DFT results

## monoclinic In5GaAs6 [Pm]
MACE-MPA-0+D3(BJ) (machine-learned potential) results
modulus of rigidity (Hill average): 21.30 GPa
isotropic Young's modulus in the Voigt–Reuss–Hill (VRH) scheme: 56.93 GPa
highest zone-center phonon frequency of the computed cell: 238.8 cm⁻¹

## monoclinic ordered TaAs0.5P0.5 [Pc]
PET-OMat-S (machine-learned potential) results
modulus of rigidity (Hill average): 105.5 GPa
isotropic Young's modulus in the Voigt–Reuss–Hill (VRH) scheme: 267.1 GPa
mixing energy relative to TaAs and TaP in the I41md structure: 20.18 meV/atom
Poisson's ratio (Voigt–Reuss–Hill average): 0.266
vL (polycrystal): 5.343 km s⁻¹
aggregate shear-wave velocity VS: 3.015 km s⁻¹

## rhombohedral Al2NP [R3m]
GGA-PBEsol results
modulus of rigidity (Hill average): 37.01 GPa
isotropic Young's modulus in the Voigt–Reuss–Hill (VRH) scheme: 98.70 GPa
single-crystal elastic constant C11: 126.4 GPa
single-crystal elastic constant C12: 54.31 GPa
single-crystal elastic constant C13: 83.22 GPa
single-crystal elastic constant C33: 271.9 GPa

## monoclinic Pd5Cu2 [C2/m]
MEAM (force field) results
modulus of rigidity (Hill average): 43.97 GPa
isotropic Young's modulus in the Voigt–Reuss–Hill (VRH) scheme: 121.9 GPa
Poisson's ratio (Voigt–Reuss–Hill average): 0.386
vL (polycrystal): 4.550 km s⁻¹
aggregate shear-wave velocity VS: 1.959 km s⁻¹
Debye temperature from elastic constants: 275.8 K

## monoclinic CoPtNiAl3 [C2/m]
MACE-MPA-0 (machine-learned potential) results
modulus of rigidity (Hill average): 51.21 GPa
isotropic Young's modulus in the Voigt–Reuss–Hill (VRH) scheme: 140.5 GPa
Poisson's ratio (Voigt–Reuss–Hill average): 0.371
vL (polycrystal): 5.430 km s⁻¹
aggregate shear-wave velocity VS: 2.457 km s⁻¹
Debye temperature from elastic constants: 352.2 K

## ZrSiC2 [P63mc]
SevenNet-0 (machine-learned potential) results
modulus of rigidity (Hill average): 61.59 GPa
isotropic Young's modulus in the Voigt–Reuss–Hill (VRH) scheme: 166.2 GPa
single-crystal elastic constant C11: 287.9 GPa
single-crystal elastic constant C12: 141.6 GPa
single-crystal elastic constant C13: 119.0 GPa
single-crystal elastic constant C33: 313.2 GPa

## monoclinic SnGe2O6 [C2]
GGA-PBE results
modulus of rigidity (Hill average): 16.90 GPa
isotropic Young's modulus in the Voigt–Reuss–Hill (VRH) scheme: 42.54 GPa
Poisson's ratio (Voigt–Reuss–Hill average): 0.258
vL (polycrystal): 3.495 km s⁻¹
aggregate shear-wave velocity VS: 1.995 km s⁻¹
Debye temperature from elastic constants: 263.9 K

## LaGeSi [I-4m2]
SevenNet-l3i5 (machine-learned potential) results
modulus of rigidity (Hill average): 16.56 GPa
isotropic Young's modulus in the Voigt–Reuss–Hill (VRH) scheme: 45.79 GPa
single-crystal elastic constant C11: 82.95 GPa
single-crystal elastic constant C12: 52.74 GPa
single-crystal elastic constant C13: 57.02 GPa
single-crystal elastic constant C33: 83.70 GPa

## monoclinic ordered Sn0.25Si0.75O2 [P2]
SevenNet-0+D3(BJ) (machine-learned potential) results
modulus of rigidity (Hill average): 126.9 GPa
isotropic Young's modulus in the Voigt–Reuss–Hill (VRH) scheme: 322.3 GPa
highest zone-center phonon frequency of the computed cell: 860.0 cm⁻¹
mixing energy relative to SnO2 and SiO2 in the Pbcn structure: 81.96 meV/atom
Poisson's ratio (Voigt–Reuss–Hill average): 0.270
vL (polycrystal): 8.787 km s⁻¹

## monoclinic Mg3Cd3Zn6Se8S4 [Cm]
PET-MAD-S 1.6 (machine-learned potential) results
modulus of rigidity (Hill average): 21.66 GPa
isotropic Young's modulus in the Voigt–Reuss–Hill (VRH) scheme: 57.65 GPa
highest zone-center phonon frequency of the computed cell: 354.5 cm⁻¹
mixing energy relative to MgCdZn2S4 and MgCdZn2Se4 in the P3m1 structure: 2.776 meV/atom
Poisson's ratio (Voigt–Reuss–Hill average): 0.331
vL (polycrystal): 4.353 km s⁻¹

## rhombohedral Sc2In2Al3N7 [R3m]
MACE-MPA-0+D3(BJ) (machine-learned potential) results
modulus of rigidity (Hill average): 133.8 GPa
isotropic Young's modulus in the Voigt–Reuss–Hill (VRH) scheme: 335.1 GPa
single-crystal elastic constant C11: 416.2 GPa
single-crystal elastic constant C12: 154.5 GPa
single-crystal elastic constant C13: 105.5 GPa
single-crystal elastic constant C33: 463.1 GPa

## ScAl2In3N6 [C2/m]
PET-MAD-S 1.6 (machine-learned potential) results
modulus of rigidity (Hill average): 128.7 GPa
isotropic Young's modulus in the Voigt–Reuss–Hill (VRH) scheme: 322.5 GPa

## monoclinic Ta3NbN4O4 [Cm]
SevenNet-0 (machine-learned potential) results
modulus of rigidity (Hill average): 53.01 GPa
isotropic Young's modulus in the Voigt–Reuss–Hill (VRH) scheme: 146.1 GPa
Poisson's ratio (Voigt–Reuss–Hill average): 0.378

## monoclinic InAlGa2As3Sb [Cm]
MACE-MPA-0 (machine-learned potential) results
modulus of rigidity (Hill average): 26.61 GPa
isotropic Young's modulus in the Voigt–Reuss–Hill (VRH) scheme: 68.92 GPa
highest zone-center phonon frequency of the computed cell: 330.1 cm⁻¹
mixing energy relative to InGa3As3Sb and InAl3As3Sb in the Cm structure: -4.176 meV/atom
Poisson's ratio (Voigt–Reuss–Hill average): 0.295
Vickers hardness HV from an empirical formula: 4.018 GPa

## Pt6Ag5Au [I4/mmm]
EAM (force field) results
modulus of rigidity (Hill average): 45.46 GPa
isotropic Young's modulus in the Voigt–Reuss–Hill (VRH) scheme: 124.4 GPa
highest zone-center phonon frequency of the computed cell: 184.0 cm⁻¹
mixing energy relative to PtAu and PtAg in the P4/mmm structure: 3.875 meV/atom

## tetragonal Zn3STe2 [I-4m2]
Stillinger-Weber (force field) results
modulus of rigidity (Hill average): 29.20 GPa
isotropic Young's modulus in the Voigt–Reuss–Hill (VRH) scheme: 77.73 GPa
single-crystal elastic constant C11: 134.0 GPa
single-crystal elastic constant C12: 51.34 GPa
single-crystal elastic constant C13: 58.50 GPa
single-crystal elastic constant C33: 92.90 GPa

## cubic Mn4Co3NiAl4Si4 [P-43m]
PET-OMat-S (machine-learned potential) results
modulus of rigidity (Hill average): 99.34 GPa
isotropic Young's modulus in the Voigt–Reuss–Hill (VRH) scheme: 256.4 GPa
highest zone-center phonon frequency of the computed cell: 406.9 cm⁻¹
mixing energy relative to MnCoAlSi and MnNiAlSi in the F-43m structure: -8.919 meV/atom

## tetragonal palladium(II) sulfide (PdS) [P42/mmc]
PET-OMat-S (machine-learned potential) results
modulus of rigidity (Hill average): 20.36 GPa
isotropic Young's modulus in the Voigt–Reuss–Hill (VRH) scheme: 57.02 GPa
single-crystal elastic constant C11: 127.3 GPa
single-crystal elastic constant C12: 45.75 GPa
single-crystal elastic constant C13: 103.9 GPa
single-crystal elastic constant C33: 205.5 GPa

## monoclinic Ga3AlAs2Bi2 [Cm]
GGA-PBE results
remark: doubtful
modulus of rigidity (Hill average): 27.71 GPa
isotropic Young's modulus in the Voigt–Reuss–Hill (VRH) scheme: 69.59 GPa
Poisson's ratio (Voigt–Reuss–Hill average): 0.256
vL (polycrystal): 3.780 km s⁻¹
aggregate shear-wave velocity VS: 2.167 km s⁻¹
Debye temperature from elastic constants: 235.2 K

## trigonal CdMg4ZnSe6 [P3m1]
SevenNet-0 (machine-learned potential) results
modulus of rigidity (Hill average): 17.84 GPa
isotropic Young's modulus in the Voigt–Reuss–Hill (VRH) scheme: 47.53 GPa
single-crystal elastic constant C11: 72.74 GPa
single-crystal elastic constant C12: 37.71 GPa
single-crystal elastic constant C13: 31.68 GPa
single-crystal elastic constant C33: 77.01 GPa

## monoclinic In4GaSb2As3 [Cm]
PET-OMat-S (machine-learned potential) results
modulus of rigidity (Hill average): 23.74 GPa
isotropic Young's modulus in the Voigt–Reuss–Hill (VRH) scheme: 60.51 GPa
highest zone-center phonon frequency of the computed cell: 222.6 cm⁻¹
mixing energy relative to In4GaSb5 and In4GaAs5 in the Imm2 structure: 6.552 meV/atom
Poisson's ratio (Voigt–Reuss–Hill average): 0.275
Vickers hardness HV from an empirical formula: 3.584 GPa

## rhombohedral CsLaNF [R3m]
RPBE results
modulus of rigidity (Hill average): 21.15 GPa
isotropic Young's modulus in the Voigt–Reuss–Hill (VRH) scheme: 54.89 GPa
single-crystal elastic constant C11: 96.19 GPa
single-crystal elastic constant C12: 39.60 GPa
single-crystal elastic constant C13: 18.56 GPa

## Na2Sr6BiSbO12 [R-3]
SevenNet-0+D3(BJ) (machine-learned potential) results
modulus of rigidity (Hill average): 48.90 GPa
isotropic Young's modulus in the Voigt–Reuss–Hill (VRH) scheme: 124.2 GPa
highest zone-center phonon frequency of the computed cell: 621.2 cm⁻¹
mixing energy relative to NaSr3BiO6 and NaSr3SbO6 in the R-3c structure: 0.870 meV/atom
Poisson's ratio (Voigt–Reuss–Hill average): 0.270
vL (polycrystal): 5.316 km s⁻¹

## monoclinic ordered Al0.75Ga0.25P [Pm]
PET-MAD-S 1.6 (machine-learned potential) results
modulus of rigidity (Hill average): 48.43 GPa
isotropic Young's modulus in the Voigt–Reuss–Hill (VRH) scheme: 121.2 GPa
Poisson's ratio (Voigt–Reuss–Hill average): 0.251
Vickers hardness HV from an empirical formula: 7.314 GPa
vL (polycrystal): 7.246 km s⁻¹
aggregate shear-wave velocity VS: 4.176 km s⁻¹